First-principles data

Compound  Symmetry  Case  Functional  Theoretical smallest direct gap [eV]
NaYW$_{2}$O$_{8}$ (sodium yttrium tungsten oxide)  I$\bar{4}$  on the lattice of NaBiW2O8  HSE06 hybrid DFT  5.518